First-principles data

Task: estimate the r2SCAN result for ZrW2AlC2 [P63/mmc].
Answer: modulus of elasticity in shear 121 GPa and Young's modulus 310 GPa

Q: What does r2SCAN+rVV10 give for the monoclinic alumina(100)/AlInN₂(100) [wurtzite (11-20)] interface?
A: The work of separation (WoS) is 0.899 J/m^2, the shortest interfacial contact distance is 1.97 Å and the interfacial dipole shift is -0.982 eV.

Task: estimate the r2SCAN+rVV10 result for Pbcn Mo2C(101) on Fdd2 Y3Ge5(010).
Answer: work of separation (WoS) 3.19 J/m^2, shortest interfacial contact distance 2.47 Å and contact potential difference (CPD) 0.0332 eV

Q: What does r2SCAN+rVV10 give for the calcium oxide (100)/YAG(110) interface?
A: The shortest interfacial contact distance is 1.78 Å.